Task: estimate the r²SCAN result for W2Ti in Cmmm (on the lattice of W2Mo).
Answer: density of states within about 0.2 eV of the Fermi energy 1.059 states/eV per atom, polarization-averaged intraband plasma energy 6.505 eV and bulk resistivity × MFP, directional mean 6.317 10⁻¹⁶ Ω m²

Q: What does PBEsol give for MgMnPt2 in Pmmm (+2.25% uniaxial strain along [110]) (remark: doubtful)?
A: The strain-induced change in total energy is 2.987 meV/atom.

Task: estimate the rev-vdW-DF2 result for Sb4Se3 in R-3m (+2% uniaxial strain along [1-100]).
Answer: lowest optical-branch frequency at the BZ center (negative for an imaginary mode) 31.48 cm^-1

Task: estimate the SevenNet-l3i5 (machine-learned potential) result for Ba4Zr3PbO12 in Im-3m (-0.8% uniaxial strain along [111]).
Answer: strain-induced change in total energy 0.597 meV/atom and uniaxial normal stress (compression negative) -1.533 GPa

Task: estimate the PBEsol result for MgY3C in Pm-3m (remark: doubtful: the average over energy may be far from the value at the Fermi level itself, and can even change the other way).
Answer: density of states within about 0.2 eV of the Fermi energy 1.381 states/eV per atom

Q: What does HSE06 give for zinc-blende Si0.5Ge0.5 (+1.5% biaxial strain in the (111) plane)?
A: The theoretical direct band gap is 2.173 eV.

Q: What does LDA give for Mg3PbSe4 in I-42m?
A: The average volume per atom is 28.4 A^3/atom.

Q: What does PBEsol give for ZnTaN2 in I41/amd?
A: The average volume per atom is 10.2 A^3/atom.

Task: estimate the r²SCAN result for ordered Hf1.5Zr0.5Rh in P4/mmm.
Answer: formation energy -0.61 eV per atom

Q: What does r²SCAN give for PbZn4Te3Se2 in C2/m?
A: The formation energy is -0.34 eV per atom.

Q: What does r²SCAN give for ordered LiGaSe1.5Te0.5 in C2?
A: The average volume per atom is 24.9 A^3/atom.

Q: What does r²SCAN give for Sc2CS in R-3m?
A: The density of states within about 0.2 eV of the Fermi energy is 0.032 states/eV per atom.

Task: estimate the PBEsol result for AlIn3NPAs2 in Amm2.
Answer: average volume per atom 22.2 A^3/atom

Task: estimate the r²SCAN result for HfVSi2O7 in C2 (at 1.5 GPa).
Answer: net magnetization 0.27 μ_B/atom

Task: estimate the PBEsol result for B4P2AsSb in Pmm2 (at 20 GPa).
Answer: average volume per atom 12.1 A^3/atom

Q: What does PET-OMAD-S (machine-learned potential) give for Sc4As3S in Cmmm?
A: The formation energy is -1.60 eV per atom.